Simulation summary

Hf3MnN (Cmcm), (110)-oriented surface, slab thickness = 6.2 Å
functional: HSE06 hybrid DFT
remark: doubtful: this k-mesh is coarse for a metal
E_vac − E_F: 3.3 eV

Pb3Sn2S4Se (I4mm), (100) surface, 4.2 Å film
functional: r2SCAN meta-GGA
valence band maximum below the vacuum level: 4.9 eV

Ti4CdAg (Pmmn)
functional: EV93
mean density of states in a window of roughly ±0.4 eV centred on E_F: 0.839 states/eV per atom

Ga6P5As (P31m), C substituting for P (site 1 of 2), 1 in 15
functional: r2SCAN meta-GGA
unit-cell parameter a: 6.633 angstrom
lattice parameter c: 6.321 angstrom
mean distance between the dopant and its 4 nearest neighbours: 2.031 angstrom
atomic volume change ΔΩ/Ω_0: -2.720 %

V6RhNi (Pm-3)
functional: HSE12
mean density of states in a window of roughly ±0.4 eV centred on E_F: 0.618 states/eV per atom

W3SeS4Te (Cm)
functional: MS0
calculated bandgap energy: 1.1 eV

Sn2Sb2STe4 (P-3m1), selenium substituting for tellurium (SeTe) (6-fold site), 1 out of 16
functional: HSE06 hybrid DFT
calculated largest eigenvalue gap in the neighborhood of the Fermi level: 0.369 eV
calculated energy separation between the highest filled and lowest empty states: 0.369 eV

ScV3B8 (P6/mmm), neutral B vacancy (site 2 of 2), 48-atom cell, from the pure elements
functional: HSE06 hybrid DFT
remark: doubtful: it includes the strain energy of another functional's geometry
defect formation energy: 1.1 eV